Calculated properties

- baddeleyite-type hafnium dioxide, C incorporated on the O sublattice adjacent to Ti incorporated on the Hf sublattice, charge +1, spin 1/2, on the O site with 3 Hf at a mean 2.08 Å, about C1 symmetry, nucleus: Ti with 1 C at 1.96 Å and 6 O at 1.99 to 2.23 Å, part of the defect, 1.96 Å from the atom with the most spin: HSE06 (remark: transition-metal guests' couplings missed their lab check; this charge is never the stable one; much of the isotropic part may be the PAW potential's error; the orbital term is left out, and may be large) smallest-magnitude principal value of the ⁴⁷Ti hyperfine tensor 1.57 MHz, ⁴⁷Ti hyperfine matrix eigenvalue with the second-largest absolute value -1.99 MHz, principal titanium-47 hyperfine parameter of greatest magnitude 7.44 MHz, core correction A_1c to the isotropic ⁴⁷Ti HFCC 3.97 MHz
- HfSiO4 (I41/amd), F on O's site next to Ti on Hf's site, charge -1, spin 1, about Cs symmetry, nucleus: Ti with 7 O at 2.11 to 2.36 Å, part of the defect and with the most spin: HSE06 (remark: transition-metal guests' couplings missed their lab check; much of the isotropic part may be the PAW potential's error; the orbital term is left out, and may be large) smallest-magnitude principal value of the ⁴⁷Ti hyperfine tensor 33.2 MHz, ⁴⁷Ti hyperfine matrix eigenvalue with the second-largest absolute value 47.0 MHz, principal titanium-47 hyperfine parameter of greatest magnitude 49.3 MHz, core correction A_1c to the isotropic ⁴⁷Ti HFCC 54.6 MHz